hexagonal Ru (P63/mmc), Al impurity on the (0001) surface, Al dopant in a topmost-layer Ru site at the B-step foot (close-packed step, triangular riser), line density 1 per 8.1 Å of step, non-reconstructed (01-19) vicinal face, A-B step alternation, 10.5 Å mean terrace width / GGA-PBEsol (remark: converged only to about 0.04 eV) / change in the work function from the clean surface's: 0.00 eV
cubic Mo (Im-3m), Sn impurity on the (110) surface, surface: vicinal (5 4 -1), unreconstructed, step direction: [1-11], terrace width: 11.5 Å, line density: 1 Sn per 8.1 Å of step, site: step foot, top layer, substituting Mo / GGA-PBEsol (remark: converged only to about 0.04 eV) / change in the work function from the clean surface's: 0.01 eV
cubic W (Im-3m), Cu impurity on the (110) surface, unreconstructed vicinal (5 4 -1) surface, steps along [1-11], terrace width 11.6 Å, one Cu per 8.2 Å of step length, Cu adatom at a terrace site / GGA-PBEsol (remark: converged only to about 0.04 eV) / change in the work function from the clean surface's: -0.20 eV
cubic Cu (Fm-3m), atomic oxygen adsorbed on the (111) surface, (557) vicinal, no reconstruction, ⟨110⟩/{100} steps, terrace width 12.4 Å, O at step sites 7.6 Å apart along the edge, coordination: 2 Cu_edge + 2 Cu_foot / GGA-PBEsol (remark: converged only to about 0.04 eV) / change in the work function from the clean surface's: 0.10 eV
cubic Pt (Fm-3m), atomic sulfur adsorbed on the (111) surface, unreconstructed vicinal (557), A-type steps, 13.6 Å terraces, one S per 8.3 Å of step, S in an hcp site at the step, bound to 2 edge and 1 terrace Pt atoms / GGA-PBEsol (remark: converged only to about 0.04 eV) / change in the work function from the clean surface's: -0.11 eV